Computed values

r²SCAN+U gives Fr2NaCeBr6 in Fm-3m a site moments (Ce) of 1.00 μB.
DFT (r2SCAN) predicts that CaLa2Pd4Sb3 in P-4m2 has a mean Bader basin volume (Ca) of 13.5 Å³, a mean Bader basin volume (La) of 24.1 Å³, a mean Bader basin volume (Pd) of 23.2 Å³ and a mean Bader basin volume (Sb) of 26.9 Å³.